Calculated properties

We ran DFT-r2SCAN on intermetallic Co3Ni12Ir (space group P4/mmm) and found that its states at the Fermi level per eV per atom of its element (Co 3d) is 1.08, its states at the Fermi level per eV per atom of its element (Ni 3d) is 0.97 and its states at the Fermi level per eV per atom of its element (Ir 5d) is 0.95.